Simulation summary

GaAl2P3 (space group Cc), (101) surface by r2SCAN -> surface energy σ 1.00 J/m^2
(110)-oriented tetragonal SnCa3Te4 surface (space group P4/mmm) by r2SCAN+rVV10 -> surface energy σ 0.42 J/m^2
Ta3W2 (space group I4/mmm), (105) surface by r2SCAN -> surface energy σ 2.97 J/m^2
(001)-oriented orthorhombic Pt3Pr2 surface (space group Cmce) by r2SCAN -> surface energy σ 1.27 J/m^2
(101)-oriented orthorhombic InSc3O2 surface (space group Pmmn) by r2SCAN+rVV10 -> surface energy σ 1.14 J/m^2
(111)-oriented orthorhombic Ga2Mg3Ge3 surface (space group Pnma) by r2SCAN -> surface energy σ 0.69 J/m^2
(001)-oriented tetragonal In2AgSbTe2 surface (space group I-4m2) by r2SCAN+rVV10 (remark: may be polar) -> surface energy σ 0.83 J/m^2
CuAl2-type Ta2Ni (space group I4/mcm), (103) surface, no spin by r2SCAN -> surface energy σ 3.03 J/m^2
(100)-oriented monoclinic Ga2Bi5O12 surface (space group C2/m) by r2SCAN+rVV10 -> surface energy σ 0.61 J/m^2
Zr5Al3 (space group I4/mcm), (301) surface by r2SCAN -> surface energy σ 1.89 J/m^2
LiCd2InSe4 (space group Cm), (010) surface by r2SCAN -> surface energy σ 0.36 J/m^2
(10-1)-oriented triclinic HfZn12Ge5O24 surface (space group P1) by r2SCAN -> surface energy σ 1.07 J/m^2
(100)-oriented tetragonal AlCdZr2 surface (space group P4/mmm) by r2SCAN -> surface energy σ 1.57 J/m^2
(20-1)-oriented monoclinic Pt2YLi3 surface (space group C2/m) by r2SCAN -> surface energy σ 0.89 J/m^2
(10-14)-oriented trigonal Zr3Sc2N4 surface (space group P-3m1) by PBEsol -> surface energy σ 1.68 J/m^2
(031)-oriented orthorhombic RuV2Ge surface (space group Ama2) by r2SCAN -> surface energy σ 2.41 J/m^2